DFT results

crystal; space group; case; theory; result
Ti3Zn2O; No. 213; -; r²SCAN+rVV10; "mass density 6.17 g/cm3; ΔE vs. competing phases -8 meV per atom; E_coh 4.67 eV per atom; N(EF) 0.70 per eV per atom"
Mg2CdTeSe2; Imm2; -; r²SCAN+rVV10; heat of formation -1.09 eV per atom
Ti16Ge4BN7; Pm; no spin; DFT-r2SCAN; "mass density 5.53 g/cm3; E_coh 5.96 eV per atom; N(EF) 0.438 per eV per atom"
Nb5Ga13; No. 65; (191)-oriented surface; DFT-r2SCAN; vacuum work function 4.28 eV